With ωB97M-V//ωB97X-D3(BJ), we obtain for the gas-phase dissociative ionization e⁻ + TaO(OMe)3 → TaO(OMe)2 + OCH3⁺ (rearranged) + 2 e⁻ (remark: not checked against measurements) a minimum energy thermochemically required for the reaction at 0 K of 12.10 eV.

Calculations on polar orthorhombic (Pca21) ZrO₂ with Ce on 6.25% of the cation sites ((001) film, -3% biaxial strain, Zr₃₀Ce₂O₆₄ SQS cell, homogeneous polarization switching via Pbcm with O crossing the cation planes) with r2SCAN+rVV10 yield a volume per cation site at the transition state of 32.93 Å^3 and a computed bandgap (at the transition state) of 2.4 eV.

Calculations on RuAl (Pm-3m) (in hydrostatic tension) with RPBE yield a hydrostatic stress σ_h (tension positive) at 0.8% average linear strain of 4.41 GPa, a hydrostatic stress σ_h (tension positive) at 2% average linear strain of 10.1 GPa, a hydrostatic stress σ_h (tension positive) at 4% average linear strain of 17.6 GPa, a hydrostatic stress σ_h (tension positive) at 6% average linear strain of 22.9 GPa, a hydrostatic stress σ_h (tension positive) at 8% average linear strain of 26.6 GPa and a hydrostatic stress σ_h (tension positive) at 10% average linear strain of 29.1 GPa.

With binary-encounter-Bethe (BEB) theory on Hartree-Fock orbitals with an ωB97M-V threshold, we obtain for gaseous Si(NH2)2 (name: diamidosilicon) (remark: not checked against measurements) a total electron ionization (EI) cross-section maximum of 8.48 Å² and an electron energy at which the ionization cross section peaks of 68 eV.

With scalar-relativistic r2SCAN, we obtain for an isolated pair of neutral Al and Ge atoms (lowest electronic state found, spin-unrestricted) a ⟨S²⟩(R = 0.5 Å) of 0.76, a ⟨S²⟩(R = 0.6 Å) of 0.76, a ⟨S²⟩(R = 0.7 Å) of 0.76, a ⟨S²⟩(R = 0.8 Å) of 0.76, a ⟨S²⟩(R = 0.9 Å) of 0.76 and a ⟨S²⟩(R = 1 Å) of 0.76.

Calculations on the reaction NMe3 → C3H8N* + H* (by C-H scission; NMe3 = trimethylamine) on bare Mo(110) slab (1.12 nm² periodic slab model) with r2SCAN+rVV10 (remark: not checked against measurements) yield a reaction energy to the adsorbed products, relative to the separated reactants of -2.16 eV.

With r2SCAN on r2SCAN+rVV10 geometries, we obtain for a suspended 2-cation-layer-thick TiO₂ membrane cut parallel to the (001) plane of anatase (I41/amd) (without adsorbed species) (remark: not checked against measurements) an E_surf (mean of both faces) of 1.1 J/m2 and a size of the vacuum-level shift from one face to the other of 0.00 eV.

With one-shot HSE06 on r2SCAN+rVV10 orbitals and geometries, we obtain for a substrate-free HfO₂ film 6 cation layers thick, cut parallel to the (001) plane of the tetragonal P42/nmc crystal (2 adsorbed HCl per face per 25 Å² surface unit cell, indices based on a 3.6 × 3.6 × 5.2 Å unit cell) (remark: not checked against measurements; sensitive to the arrangement of H) an ionisation energy change ΔIE from the bare film (bulk band-edge reference, two-face average) of 0.89 eV.

Calculations on SiMe4 adsorbed on Ru(0001), with a quarter layer of O in hcp hollows (2×2) (non-dissociative adsorption, θ = 0.99 nm⁻²) with r2SCAN+rVV10 (remark: not checked against measurements) yield an energy of adsorption, negative when adsorption is favorable of -0.82 eV.

Calculations on the gas-phase dissociative ionization e⁻ + HfCp(OH)2 → HfCp(OH)⁺ + OH + 2 e⁻ with r2SCAN-D4//ωB97X-D3(BJ) (remark: not checked against measurements) yield a minimum energy thermochemically required for the reaction at 0 K of 11.54 eV.

Calculations on antisite gallium on the arsenic sublattice in zinc-blende GaAs (charge -1, spin 1/2, about C3v symmetry, nucleus: As with 4 Ga at 2.44 to 2.48 Å, 3.95 Å from the atom with the most spin, mean of 3 alike) with r2SCAN on HSE06 geometries (remark: the isotropic part lacks core polarization; in a test radical the isotropic part was over 25% off the all-electron value) yield an A_iso(⁷⁵As) of 43.2 MHz and a b(⁷⁵As) (anisotropic hf term, A∥ = a + 2b) of 13.9 MHz.

Calculations on amorphous Cu₅₀Zr₅₀ with one Zr atom replaced by Rh (site average) with r2SCAN meta-GGA (remark: a learned potential made the glass) yield a Rh magmom of 0.0 Bohr magnetons and a d_min(Rh–X), X = any neighbouring atom of 2.67 Å.

Calculations on single Al atom on freestanding 1H-MoSe₂ monolayer with one Se vacancy in the top Se layer with RPBE on r2SCAN+rVV10 geometries (remark: the same calculation in r2SCAN+rVV10 missed its lab check) yield a binding energy at the most stable site, relative to the free atom (positive = bound) of 2.30 eV, a transition-state energy relative to the isolated atom, for passage through the sheet of 0.60 eV, an energy at the most stable site relative to an adatom on the pristine sheet of -1.51 eV and a ΔE_TS for passing through the sheet (ref. adatom on pristine sheet) of 1.38 eV.

Calculations on the aqueous cleavage of the Ti-N bond of Ti(OOH)(OH)2-NHTi(OH)3 (a cluster model of titanium nitride in peroxide) by HO2⁻ (keeping its O-O bond) (3 further explicit waters, etchant at 1 mol/L, a path on which the metal first binds the new group) with ωB97M-V/SMD//B3LYP-D4 (remark: this method missed its lab check; includes the metal's uptake of water; the metal may hold too few waters; forms with a further bridge, which can be much lower, were left out) yield a Gibbs free energy change at 25 °C on going from the separated reactants to transition state 4 (breaking of the Ti-N bond) of -42.3 kJ/mol and a free energy of the product complex with respect to the isolated reactants at 25 °C of -116.8 kJ/mol.

Calculations on an added Cu atom in a-Zr₂Al₂O₇ (q = +1, E_F = E_g/2 above the VBM, average of the lowest-energy sites of all cells) with r2SCAN meta-GGA (remark: not checked against measurements; a learned potential made the glass; the glass settled further in some cells) yield an insertion energy relative to bulk Cu of 1.12 eV and a dissolution energy with respect to a free Cu atom of -2.78 eV.

With r2SCAN+rVV10 in VASP, we obtain for (2,4-dimethylpentadienyl)(ethylcyclopentadienyl)ruthenium adsorbed on amorphous SiO2 with 2.1 OSiMe3 and 2.1 OH per nm² (non-dissociative adsorption, θ = 0.69 nm⁻²) (remark: not checked against measurements; distant slab atoms move, so it may depend on the cell's size; one small patch, and a learned potential made the glass; the surface is metastable, as it has a lower form) an energy of adsorption, negative when adsorption is favorable of -0.88 eV.

Calculations on a Zn atom (bonded to 4 O; 3.47 Å from the defect) at interstitial H (charge -1; as a hydroxyl; nearest metals Ga at 2.4 Å, Ga at 2.4 Å, Zn at 2.9 Å, Ga at 2.9 Å and Ga at 3.3 Å) in amorphous gallium-zinc oxide (5:1 Ga:Zn) with HSE06 on r2SCAN geometries (remark: such values missed their lab check; a learned potential made the glass; metals trap two of the electrons, and in HSE06 such forms are almost never as stable as charge +1) yield a zinc-67 quadrupolar coupling C_Q of 23.9 MHz.

Calculations on H_i near the Si₃N₄/GaN interfaces (polar faces of GaN) (5.4 Å into the GaN from interface 2, the N face, (000-1), of GaN against Si3N4, bonded to 1 Ga + 1 N at charge +1, bonded to 3 Ga at charge -1) with r2SCAN meta-GGA (remark: one site in one model; a metastable level in HSE06; the H stays a proton, with its electrons on the stack's own atoms; the same calculation in HSE06 missed its lab check) yield an E_t − E_v (0/-1), GaN of 1.41 eV.

Calculations on the bimolecular gas-phase exchange Al(CH₃)₂Cl + Si₂H₆ → AlH(CH₃)Cl + CH₃SiH₂SiH₃ with ωB97M-V//ωB97X-D3(BJ) (remark: not checked against measurements) yield an enthalpy of activation at 298 K (singlet pathway, from separated reactants) of 94.7 kJ/mol.

Calculations on an In atom (bonded to 6 O at 2.11 to 2.61 Å) in amorphous InGaZnO₄ with a low mass density of 4.75 g cm⁻³ (defect-free, melt-quenched sample 8) with LAK on r2SCAN geometries (remark: such values missed their lab check, which had only other elements; a learned potential made the glass) yield a ¹¹⁵In C_Q of 285 MHz.

Calculations on Ni substituting for Si at the coincidence interface of Pnma NiSi(010) with Ta-terminated WC-type TaN(0001) (Si-site antisite (1.0 Å from the interface plane, one per 1.42 nm²), 5:19 commensurate cells, misorientation 7.4°, TaN strains 3.5% and -3%) with r2SCAN meta-GGA (remark: not checked against measurements; an idealized interface, with no sites tried inside the TaN) yield an E_seg vs. substitutional solute in bulk NiSi (E_seg < 0: segregation favored) of -1.37 eV.

Calculations on an Al atom (bonded to 3 C, and to 3 Cu of the surface) of intact adsorbed AlMe3 on Cu(111) (clean surface) (surface coverage 1.14 nm⁻²) with r2SCAN+rVV10 yield a length of the shortest aluminum–carbon bond of 1.98 Å, a maximum bond distance r_max(Al–C) of 2.12 Å, a shortest adsorbate–surface Al–Cu distance of 2.52 Å, a maximum Al–Cu bond distance to the substrate of 2.62 Å and a height h above the top non-H atom of the adsorbate-free slab of 2.2 Å.

Calculations on interstitial hydrogen near the 4H-SiC(11̄00)/SiO₂ interface (2.9 Å into the 4H-SiC from interface 1, bonded to 1 C + 1 Si at charge +1, bonded to 3 Si at charge -1) with TASK (remark: one site in one model; shallow levels aren't counted; its depth differs with its charge) yield a favoured charge state with the Fermi energy at the 4H-SiC VBM of 1 e and an equilibrium defect charge with E_F aligned to the bottom of the conduction band of 4H-SiC of -1 e.

Calculations on a Ga atom (bonded to 5 O; 3.49 Å from the defect) at interstitial H (charge -1; as H on metal; nearest metals Ga at 1.6 Å, Ga at 2.1 Å, Zn at 2.9 Å, Ga at 3.2 Å and Ga at 3.2 Å) in amorphous phase of In-Ga-Zn-O with 2:1:2 cation stoichiometry with LAK on r2SCAN geometries (remark: such values missed their lab check; a learned potential made the glass; usually not the lowest form at this charge) yield a ⁷¹Ga C_Q of 18.5 MHz.

Calculations on an O atom (bonded to 1 Si at 1.66 Å and 2 Hf at 2.09 to 2.17 Å; bonded to the added Si; 3.9 Å into the amorphous HfO2 from the electrode's outer plane) at Si on Hf's site (3.1 Å into the amorphous HfO2 from the electrode's outer plane) in a stack of TiN(001)/a-HfO₂/TiN(001) MIM structure with 5.2 added oxygen atoms per nm² with LAK ΔSCF on r2SCAN geometries (remark: atoms' shifts narrowly missed their lab check; one small model of the interface; the stack has a lower, rebuilt form; the oxide's binding energies are probably too high) yield an O 1s XPS peak position in binding energy (E_F = 0, calibrated to one measured peak) of 530.38 eV.

Calculations on Ge-doped m-Hf₀.₅Zr₀.₅O₂ (P21/c), 6.25 cat% Ge (on a (001) polar-phase template at -1% epitaxial strain, in its own energetically favored orientation, one Hf₁₅Zr₁₅Ge₂O₆₄ quasirandom configuration) with r2SCAN+rVV10 yield an effective CN of Ge of 5.7, an average bond distance of Ge to its bonded neighbors of 1.927 Å, an effective CN of Hf of 6.6, an average bond distance of Hf to its bonded neighbors of 2.120 Å, an effective CN of Zr of 6.6 and an average bond distance of Zr to its bonded neighbors of 2.128 Å.

With ωB97X-D3(BJ), we obtain for gaseous CoH2Cl⁻ (quartet, anion of: chlorodihydridocobalt) a harm. freq. (mode 1/6, ascending) of 295 1/cm, a harm. freq. (mode 2/6, ascending) of 337 1/cm, a harm. freq. (mode 3/6, ascending) of 433 1/cm, a harm. freq. (mode 4/6, ascending) of 537 1/cm, a harm. freq. (mode 5/6, ascending) of 1349 1/cm and a harm. freq. (mode 6/6, ascending) of 1422 1/cm.

Calculations on CH₃O adlayer/MoSi₂(101̄1) (hexagonal phase, Si-terminated) (periodic surface cell of 1.07 square nanometres) with rev-vdW-DF2 (remark: not checked against measurements; the surface itself rearranges; may be far too high, as forms that rebuild the surface were set aside) yield a ΔE_f per adsorbate at θ = 11.2 nm⁻² (ref. CH₄(g), H₂O(g), H₂(g)) of 0.34 eV, a ΔE_f per adsorbate at θ = 12.2 nm⁻² (ref. CH₄(g), H₂O(g), H₂(g)) of 0.46 eV and a ΔE_f per adsorbate at θ = 14.1 nm⁻² (ref. CH₄(g), H₂O(g), H₂(g)) of 0.70 eV.

With PBEsol on HSE06 geometries, we obtain for a substitutional magnesium impurity at the indium site in c-In₂O₃ (charge +1, spin 1, on the In site with 6 O at a mean 2.19 Å, about C1 symmetry, nucleus: In with 5 O at 2.09 to 2.20 Å, 3.7 Å from the atom with the most spin) (remark: a lower, rearranged state exists; the isotropic part lacks core polarization) an indium-115 isotropic HFC constant of -53.1 MHz and a ¹¹⁵In dipolar hyperfine coupling T (A∥ = A_iso + 2T) of 0.72 MHz.

Calculations on a substitutional arsenic impurity at the gallium site in alpha-Ga₂O₃ (R3̄c) (charge state q = 0) with GGA-PBEsol yield an on-site spring constant k_min of arsenic in the most compliant direction of 13.5 eV/Å², a middle eigenvalue of the on-site force-constant matrix of As of 14.6 eV/Å² and an on-site force constant of As along the stiffest direction of 14.6 eV/Å².

With r2SCAN-D4//ωB97X-D3(BJ), we obtain for the gas-phase dissociative ionization e⁻ + MoO2(OMe)2 → MoO(OMe)2 + O⁺ + 2 e⁻ (remark: not checked against measurements; a ground state's spin is unsure) a minimum energy thermochemically required for the reaction at 0 K of 20.74 eV.

Calculations on a rutile TiO₂ supercell (8 formula units) containing 1 interstitial H plus 1 Nd substituting for Ti (stress-free P1 cell, most stable atomic arrangement found, axes from the ideal rutile unit cell (a ≤ b)) with r2SCAN+rVV10 (remark: not checked against measurements; the rutile cell is partly reconstructed; undoped rutile TiO2 comes out much too soft; includes local shifts around the defects) yield an avg. Ti polar shift ∥ a of 0.093 Å, an average polar displacement of Ti along b of 0.079 Å and an average polar displacement of Ti along c of 0.007 Å.